Formula & Symmetry & Case & Theory & Remark & Result \\
\hline
aqueous reaction Si(CH3)3(OSi(OH)3) + H3PO4 → Si(OH)(CH3)3 + Si(OH)3(OP(O)(OH)2) & - & undissociated molecules at 1 mol/L in pure water, no explicit solvent & ωB97M-V/C-PCM//B3LYP-D4 & checked against only a few measurements & reaction free energy at 25 °C 11.4 kJ mol⁻¹ \\
amorphous SiOCN (hydrogen content 11 at.%, cell composition Si$_{40}$O$_{40}$N$_{18}$C$_{10}$H$_{14}$) & - & reaction Si-O + HBr → Si-Br + H-O of one molecule with one Si-O bond, at one 1.63 Å bond picked for a low transition state, with the attacked Si bonded to 4 O, and the leaving O to 2 Si at an angle of 144° to the bond, with the molecule beside it, before it reacts & r²SCAN+rVV10 & the glass is a bond-switching model & attacked-Si Bader charge 3.26 e; QTAIM charge of the leaving O atom -1.63 e; Bader charge of the bromine from the molecule -0.18 e; Bader charge of the transferred hydrogen 0.19 e \\
outward diffusion of H at the TiN(100) surface & - & the most weakly bound atom of an adsorbed layer of 9.8 H atoms/nm² (7 per cell), with the others left on the surface, from its most stable site 2.15 to 4.3 Å deep to that up to 2.15 Å deep & r²SCAN+rVV10 on rescaled rev-vdW-DF2 geometries & not checked against measurements & overall activation energy (no ZPE) 0.48 eV \\
β-silicon nitride & - & Ti$_{Si}$-V$_{N}$ associate, on the N site with 3 Si neighbours at a mean 1.73 Å, net spin 0 μB at charge +3 and 1 μB at charge +2, in a metastable form at charge +2 & HISS + one-dimensional multiphonon theory with HSE06 coupling & it has rearranged away from the named sites; one charge is never the lowest (negative U); the repulsion is overstated; such values missed their lab check badly, and real capture can be far faster & direct multiphonon hole capture cross-section at room temperature, charge state +2 2e-24 cm² \\
gaseous Ir(C5Me5) & - & name: (pentamethylcyclopentadienyl)iridium & binary-encounter-Bethe (BEB) theory on G0W0 levels//ωB97X-D3(BJ) & not checked against measurements; a ground state's spin is unsure & maximum total electron-impact ionization cross section 36.8 Å²; electron ionization (EI) cross-section peak energy 68 eV \\
clean (10$\bar{1}$0) surface of AlN & - & F atom (in F4Mo; bonded to Mo, and to Al of the surface; F-Mo 2.24 Å, F-surface Al 1.78 Å) of reacted MoF6 (split into F4Mo (on Al and N) and 2 × F (on Al)), coverage 1.08 per nm² & r²SCAN+rVV10 & other products may be lower & height z (z = 0 at the top heavy atom of the adsorbate-free surface) 1.6 Å \\
bare Ta(110) & - & ordered monolayer of the alkyne C10H18 (R-C≡CH → RCC* + ½ H2, R = octyl), 5.21 molecules per nm², 2 per cell & rev-vdW-DF2 & this kind of calculation missed its lab check & height of the monolayer's topmost atom above that of the uncoated surface, excluding hydrogen atoms 11.8 Å \\
gallium antimonide & F$\bar{4}$3m & primary knock-on antimony atom, bonded to 4 Ga, 144-atom cell at 0 K, kicked about 3° off [111], 68° from pointing at a bonded neighbour, on a line that passes 2.3 Å from the Ga atom 4.5 Å ahead, one trajectory after a recoil of 11.9 eV & RPBE on r²SCAN geometries & not checked against measurements & stored energy E$_{stored}$ of the displacement damage after structural relaxation 2.78 eV \\